DFT results

LiMgPtAl [No. 216] was studied in r2SCAN, where its reflectance at a wavelength of 450 nm equals 39 %, its reflectance at a wavelength of 550 nm equals 81 %, its reflectance at a wavelength of 633 nm equals 87 % and its reflectance at a wavelength of 650 nm equals 88 %.

Ba2Pt2Cu [Immm] was studied in r2SCAN, where its reflectance at a wavelength of 450 nm equals 40 %, its reflectance at a wavelength of 550 nm equals 41 %, its reflectance at a wavelength of 633 nm equals 46 % and its reflectance at a wavelength of 650 nm equals 47 %.